single Ag adatom on the Al(111) surface by r2SCAN+rVV10 → nearest Al neighbor distance at the minimum-energy binding site 2.58 angstrom, perpendicular height over the clean surface's highest atom, in the most favorable site 1.96 angstrom, abs(ms) of the adatom from Hirshfeld partitioning, lowest-energy adsorption site 0.00 μB, hcp-hollow energy minus fcc-hollow energy 0.018 eV